Simulation summary

Ag<sub>2</sub>Pt<sub>4</sub>SSe<sub>5</sub> (space group Cm); PET-OMat-S+D3(BJ) (machine-learned potential); B<sub>0</sub> 76 GPa